According to rev-vdW-DF2, adsorbed SiC on Ru(0001) (remark: this method missed its lab check) has a formation energy referenced to gas-phase CH$_{4}$, SiH$_{4}$ and H$_{2}$ of 0.16 eV.